Al5N2Sb3 (space group Imm2) was studied in BEEF-vdW, where its heat of formation equals -0.3 eV/atom.
NbTaMo4 (space group Cmmm) was studied in r2SCAN meta-GGA, where its heat of formation equals -0.2 eV/atom.
MgSi4 (space group I4/m) was studied in GGA-PBEsol, where its heat of formation equals 0.2 eV/atom.
CdScTlF6 (space group P312) was studied in r2SCAN+SOC, where its heat of formation equals -3.1 eV/atom.
Within DFT-LDA, Ba4N2FI (space group R-3m) is found to have a heat of formation of -2.0 eV/atom.
Within r2SCAN meta-GGA, Cd2Hg3STe4 (space group R3m) is found to have a heat of formation of -0.4 eV/atom.
Within r2SCAN meta-GGA, BGe2P (space group I-42d) is found to have a heat of formation of 0.0 eV/atom.
ordered TlBr0.6I0.4 (space group C2/m) was studied in r2SCAN meta-GGA, where its heat of formation equals -1.0 eV/atom.
Within HSE06 hybrid DFT, ZnNi2La2 (space group Immm) (remark: doubtful: it includes the strain energy of another functional's geometry) is found to have a heat of formation of -0.3 eV/atom.
Within MACE-MPA-0 (machine-learned potential), Mg2Hg3SeTe4 (space group R3m) is found to have a heat of formation of -0.5 eV/atom.
Within GGA-PBEsol, YScGa2N4 (space group P4/mmm) is found to have a heat of formation of -0.8 eV/atom.
Within r2SCAN meta-GGA, AgBa2LiAs2 (space group P-6m2) is found to have a heat of formation of -1.1 eV/atom.
Within SevenNet-l3i5 (machine-learned potential), AlZn2Nb (space group P4/mmm) is found to have a heat of formation of -0.3 eV/atom.
Within optB88-vdW, SrMoF6 (space group R-3) (remark: doubtful: it includes the strain energy of another functional's geometry) is found to have a heat of formation of -3.2 eV/atom.
Within optB86b-vdW, PtNbSi2 (space group P4/nmm) (remark: doubtful: it includes the strain energy of another functional's geometry) is found to have a heat of formation of -0.5 eV/atom.
CaScSb (space group P4/nmm) was studied in rMS-RPBEl (remark: doubtful: it includes the strain energy of another functional's geometry), where its heat of formation equals -0.8 eV/atom.
Zn3Mo (space group P4/mmm) was studied in SevenNet-0 (machine-learned potential), where its heat of formation equals 0.0 eV/atom.
Within SevenNet-l3i5 (machine-learned potential), InCa3N (space group Pm-3m) is found to have a heat of formation of -0.7 eV/atom.
Within mBEEF, Mg4LaSi3 (space group P4/mmm) is found to have a heat of formation of -0.3 eV/atom.
BiAsSe3 (space group R3m) was studied in rVV10, where its heat of formation equals -0.2 eV/atom.
PtSnS2Se2 (space group P3m1) was studied in vdW-DF-cx (remark: doubtful: it includes the strain energy of another functional's geometry), where its heat of formation equals -0.4 eV/atom.
Within HSE06 hybrid DFT, RuYP (space group P-62m) (remark: doubtful: it includes the strain energy of another functional's geometry) is found to have a heat of formation of -1.3 eV/atom.
Lu2PdAg (space group P4/mmm) was studied in MACE-MPA-0 (machine-learned potential), where its heat of formation equals -0.7 eV/atom.
ordered In0.125Ga0.5Al0.375P (space group R3m) was studied in r2SCAN+rVV10 (remark: doubtful: it includes the strain energy of another functional's geometry), where its heat of formation equals -0.6 eV/atom.